We ran DFT (PBEsol) on trigonal N4 Nb2 Ti1 V1 [P-3m1] and found that its lattice parameter along the a axis is 2.889 Å and its c is 10.94 Å.
We ran PBE+D3(BJ) on an ultrathin sheet of 2H-tin(IV) sulfide [P-3m1] (4 ML) and found that its cleavage energy is 0.34 J m-2.
When the (11-20) surface of hexagonal Au2 Sr1 [P6/mmm] (film 9.6 angstroms in thickness) is calculated with WC, the calculated band gap is 0.00 eV.
When an ultrathin sheet of Br8 Cd1 Hg2 Mg1 is calculated with HSE06@PBE, the VBM depth below vacuum is 7.83 eV.
When the (11-20) surface of trigonal As1 In2 N1 [P3m1] (film 5.9 angstroms in thickness) is calculated with PET-OMAD-S (machine-learned potential), the γ_surf is 0.47 J m-2.
We ran PBE+D3(BJ) on a sheet of MoSSe [P3m1] (1 layer) and found that its average nearest-neighbor distance is 2.447 Å, its height difference Δz between the highest and lowest atoms is 3.245 Å and its lattice parameter along the a axis is 3.215 Å.
We ran DFT (r2SCAN) on the (001) surface of face-centered cubic lanthanum metal (film 15.4 angstroms in thickness) and found that its work function φ is 2.70 eV. Experimentally, La (P63/mmc) has a work function of 3.3 eV (value at 0 K).
When a film with its surfaces parallel to the (0001) planes of SiO2 (silicon dioxide) (approximately 7 Å thick) is calculated with DFT (PBE), the lattice parameter along the a axis is 5.029 Å, the cell length b is 8.711 Å, the average nearest-neighbor distance is 1.601 Å and the height difference Δz between the highest and lowest atoms is 6.683 Å.
We ran DFT (LDA) on the (010) surface of Hg6SeTe5 [Cm] (6.8 Å film) and found that its VBM depth below vacuum is 5.15 eV.
We ran DFT (PBE) on the (11-20) surface of rhombohedral ordered Ta0.5Nb0.5C [R-3m] (film 4.7 angstroms in thickness) and found that its average nearest-neighbor distance is 2.177 Å, its slab thickness between the outermost nuclei is 3.184 Å and its minimum interatomic distance is 2.124 Å.
We ran vdW-DF-cx on an ultrathin sheet of monoclinic YCl3 (yttrium(III) chloride) [C2/m] (2 ML) and found that its cleavage energy is 0.21 J m-2.
We ran PET-OMat-S (machine-learned potential) on a neutral As_{i} center in rhombohedral ordered AlP0.75As0.25 [R3m] (pure-element reservoirs, 48-atom supercell) and found that its defect formation energy is 3.38 eV.
We ran DFT (PBE) on the (10-10) surface of B4 magnesia (film 14.3 angstroms in thickness) and found that its VBM depth below vacuum is 5.21 eV. Experimentally, MgO (Fm-3m) has an ionisation energy of 6.7 eV (MIES).
We ran DFT (PBE) on the (010) surface of monoclinic C1 Hf1 N1 Zr1 [P21/m] (film 9.7 angstroms in thickness) and found that its work function φ is 3.23 eV.
We ran PBE+D3(BJ) on an ultrathin sheet of monoclinic S1 Sb6 Te8 [C2/m] (thickness 1 layer) and found that its effective mass of electrons is 0.11 m_0.
When orthorhombic Al1 Cu1 Ru2 [Pmn21] is calculated with MACE-MPA-0 (machine-learned potential), the heat of formation is -0.13 eV/atom.
We ran DFT (LDA) on a neutral V_{Hg} center in cubic ordered HgTe0.25S0.75 [P-43m] (pure-element reservoirs, 32-atom supercell) (remark: doubtful: it includes the strain energy of another functional's geometry) and found that its defect formation energy is 1.99 eV.
We ran hybrid DFT (HSE06) on the (11-20) surface of Al3BAs4 [R3m] (9.6 Å film) and found that its VBM depth below vacuum is 5.40 eV.
We ran DFT (PBEsol) on the (110) surface of orthorhombic Rb2 Se3 [Cmc21] (film 12.5 angstroms in thickness) and found that its VBM depth below vacuum is 3.95 eV.
When a C_{P} center in trigonal MoP (molybdenum monophosphide) [P3m1] (1/18 substitution) is calculated with DFT (r2SCAN), the lattice parameter along the a axis is 3.220 Å, the c is 3.167 Å, the average distance from the dopant site to its 6 nearest neighbors is 2.349 Å and the relative change in volume per atom is -1.517 %.
We ran DFT (PBE) on the (100) surface of Fe3Co2Ni [Cmmm] (5.8 Å film) and found that its γ_surf is 2.20 J m-2.
We ran DFT (PBE) on the (100) surface of orthorhombic Ge1 Ru1 S1 [Pmn21] (film 5.9 angstroms in thickness) and found that its average nearest-neighbor distance is 2.339 Å, its slab thickness between the outermost nuclei is 4.869 Å and its minimum interatomic distance is 2.242 Å.
When a Cr_{Co} center in rhombohedral Co1 O2 Zn1 [R-3m] (1/7 substitution) is calculated with DFT (PBEsol) (remark: not the ground state), the lattice parameter along the a axis is 2.945 Å, the c is 15.07 Å, the average distance from the dopant site to its 6 nearest neighbors is 2.022 Å and the relative change in volume per atom is 0.281 %.
We ran DFT (PBE) on the (001) surface of W2MoSi6 [C222] (6.6 Å film) and found that its work function φ is 4.42 eV.